According to HSE06, a vacant N site in cubic BN (space group F4̄3m, #216) (charge +2, spin 1/2, about Td symmetry, nucleus: B with 4 N at 1.55 to 1.57 Å, 2.57 Å from the atom with the most spin, mean of 12 alike) (remark: in a test radical the isotropic part was over 25% off the all-electron value) has an isotropic hyperfine parameter a for ¹¹B of 2.51 MHz and a ¹¹B anisotropic hyperfine constant b (A∥ = a + 2b) of 0.67 MHz.